DFT results

## atomic Cl adsorbed on Ni-terminated δ-Ni2Si(100) (axes b < a < c) precovered with 5.7 Cl per nm², surface cell area 1.05 nm²
rev-vdW-DF2 results
net Bader charge of the adsorbate: -0.44 e
adsorption-induced work function shift Δφ: 0.01 eV
highest adsorbate normal-mode frequency (harmonic approximation): 265 1/cm

## SiHCl2 on Si-terminated tetragonal WSi2(112) with 8.0 preadsorbed Cl atoms per nm², surface cell area 1.24 nm²
rev-vdW-DF2 results
remark: the surface itself rearranges; the layer rearranges into a lower form than its reference; the layer has a lower arrangement that the search missed; may include a further rebuilding of the surface
net Bader charge of the adsorbate: -0.02 e
adsorption-induced work function shift Δφ: 0.19 eV
highest adsorbate normal-mode frequency (harmonic approximation): 2203 1/cm